compound  method  remark  result
Pt monomer at an A step (square microfacet) on Ir(111)  r2SCAN+rVV10  -  nearest-neighbor Ir distance at the step foot 2.59 Å; Bader net atomic charge at the bottom of the step -0.18 e; absolute value of the Hirshfeld magnetic moment at the step's foot 0.00 μ_B
isolated W adatom on Ta(110) with 25% Ir in the top layer  r2SCAN+rVV10  the added element's arrangement is assumed  d_min(adatom–Ir) at the lowest-energy adsorption site 2.43 Å; z_ad − z_top(clean) at the lowest-energy site 1.32 Å; QTAIM (Bader) charge at the minimum-energy site -0.38 e; unsigned Hirshfeld spin moment of the adatom in its ground-state adsorption site 0.00 μ_B